Q: What does r²SCAN+rVV10 give for C11H19NO in P2_1?
A: The E_form is -0.17 eV per atom.